Al2GaAs3 (No. 44) by DFT-PBE -> calculated band gap 1.21 eV